DFT results

Within PBEsol, ordered Si₀.₅Sn₀.₅ (Pmma) is found to have a V/N of 26.6 Å³/atom.

Within HISS, Y₃SeS₂ (P3̄m1) is found to have a theoretical band gap Eg of 0.00 eV.

Within HSE06, Li2TlP (Fm-3m) (remark: doubtful: the gap is so narrow that the bands may be crossed or inverted) is found to have a theoretical Eg^dir of 0.136 eV.

Within r2SCAN, MgSrAu₂Zn₂ (P3̄m1) is found to have a bulk resistivity at room temperature of 11.3 μΩ cm.